We ran GGA-PBEsol on TaNbC$_{2}$ [C2/m, No. 12] (uniaxially strained by -1.6% along [001]) and found that its DOS near E$_{F}$ (about ±0.2 eV) is 0.347 states/eV per atom, its strain energy E$_{s}$ is 4.652 meV per atom and its stress along the uniaxial loading direction (positive for tension) is -8.097 GPa.
We ran r²SCAN on TaRu2Al [P4/mmm] (+5.4% shear strain between [100] and [001]) and found that its DOS near E$_{F}$ (about ±0.2 eV) is 0.210 states/eV per atom, its average band velocity magnitude at E$_{F}$ is 4.828 10⁵ m/s, its strain energy E$_{s}$ is 16.00 meV per atom and its shearing stress (τ) is 6.470 GPa.
We ran PBE+D3 on CuGaS2 [P3m1] and found that its DOS near E$_{F}$ (about ±0.2 eV) is 0.121 states/eV per atom.
When beta1-NiZn (uniaxially strained by -1.5% along [100]) is calculated with DFT-LDA, the DOS near E$_{F}$ (about ±0.2 eV) is 0.304 states/eV per atom.
We ran r2SCAN+D3(BJ)-ATM on TaVS$_{5}$ [Pm, No. 6] and found that its DOS near E$_{F}$ (about ±0.2 eV) is 0.162 states/eV per atom.
When PtPdCl$_{8}$ [Imm2, No. 44] is calculated with GGA-PBE, the DOS near E$_{F}$ (about ±0.2 eV) is 0.591 states/eV per atom.
When SiSn [I$\bar{4}$m2, No. 119] (P = 6 GPa) is calculated with WC, the DOS near E$_{F}$ (about ±0.2 eV) is 0.387 states/eV per atom and the average band velocity magnitude at E$_{F}$ is 12.68 10⁵ m/s.
We ran GGA-PBE on BaPbH$_{6}$ [R$\bar{3}$m, No. 166] (P = 4 GPa) (remark: doubtful) and found that its DOS near E$_{F}$ (about ±0.2 eV) is 0.019 states/eV per atom.
We ran GGA-PBE on RuPdZnPb [P4mm, No. 99] and found that its DOS near E$_{F}$ (about ±0.2 eV) is 0.424 states/eV per atom and its average band velocity magnitude at E$_{F}$ is 4.842 10⁵ m/s.
We ran rSCAN on MoAl [Cmmm, No. 65] (uniaxially strained by +1.5% along [100]) and found that its DOS near E$_{F}$ (about ±0.2 eV) is 0.542 states/eV per atom.
When VSn$_{2}$Se$_{6}$ [P$\bar{3}$m1, No. 164] is calculated with vdW-DF-C09, the DOS near E$_{F}$ (about ±0.2 eV) is 0.379 states/eV per atom, the spin polarization near E$_{F}$ is 70.49 % and the largest local magnetic moment (spin contribution) is 1.453 μB.
When 1T-TiSe2 [P-3m1] (at 2 GPa) is calculated with GGA-PBEsol, the DOS near E$_{F}$ (about ±0.2 eV) is 0.315 states/eV per atom and the average band velocity magnitude at E$_{F}$ is 4.004 10⁵ m/s.
We ran PW91 on IrAl [Pm-3m] (on the lattice of NiAl) (remark: doubtful) and found that its DOS near E$_{F}$ (about ±0.2 eV) is 0.168 states/eV per atom and its average band velocity magnitude at E$_{F}$ is 5.925 10⁵ m/s.
When B2 WMo is calculated with GGA-PBE, the DOS near E$_{F}$ (about ±0.2 eV) is 0.520 states/eV per atom.
When Al$_{4}$PN$_{2}$Sb [Pmm2, No. 25] is calculated with GGA-PBEsol, the DOS near E$_{F}$ (about ±0.2 eV) is 0.144 states/eV per atom.
When RuPdGe [P4/nmm, No. 129] ((001) in-plane biaxial strain of +1.5%) is calculated with GGA-PBE, the DOS near E$_{F}$ (about ±0.2 eV) is 1.198 states/eV per atom, the spin polarization near E$_{F}$ is -5.76 %, the largest local magnetic moment (spin contribution) is 0.390 μB, the strain energy E$_{s}$ is 1.929 meV per atom and the half-trace of the in-plane stress tensor (compression negative) is 1.356 GPa.